DFT results

Calculations on the band of the Si-O stretch of OH bonded to Hf and Si (one mode per cell) at the reacting site before the step O-HfBr3* + H2S → O-HfBr2(SH)* + HBr (earlier: HfBr4 binds at O-H and loses Br as HBr) on α-cristobalite SiO2(101) with 4.9 single silanols per nm² (1.6 nm² cell) with rev-vdW-DF2 (remark: such values missed their lab check in r2SCAN+rVV10; less sure, as it couples to atoms that were held) yield a harmonic wavenumber of 796 cm-1.